First-principles data

| compound | system | theory | remark | ⁷¹Ga C_Q [MHz] |
|---|---|---|---|---|
| amorphous In-Ga-O with In:Ga = 1:5 | Ga atom (bonded to 4 O; 3.67 Å from the defect) at interstitial H (charge -1; as H on metal; nearest metals Ga at 1.5 Å, Ga at 2.6 Å, Ga at 2.7 Å, In at 2.8 Å and Ga at 3.1 Å) | LAK on r2SCAN geometries | such values missed their lab check; a learned potential made the glass; usually not the lowest form at this charge; includes a lasting rearrangement of the glass | 22.8 |